Simulation summary

Task: estimate the r2SCAN result for orthorhombic YSi (Pnma).
Answer: average formation energy E_f for a vacancy set 2.19 eV

Q: What does r2SCAN give for hexagonal Ru₅Si (P6̄2m)?
A: The density ρ is 11.08 g cm⁻³, the energy relative to competing phases is 192 meV/atom, the atomization energy per atom is 6.05 eV atom⁻¹ and the DOS at the Fermi level is 0.95 per eV per atom.